Computed values

When Ga1 Nb2 (P42/mnm) is calculated with r2SCAN meta-GGA, the volume is 16.8 Å³ per atom.

We ran r2SCAN meta-GGA on KInCl2F2 (P4/mmm) and found that its volume is 23.7 Å³ per atom.

We ran r2SCAN meta-GGA on As1 Se1 Y1 (I4/mmm) and found that its volume is 22.3 Å³ per atom.

When Sc1 Y1 Zn2 (P4/mmm) is calculated with r2SCAN meta-GGA, the volume is 20.5 Å³ per atom.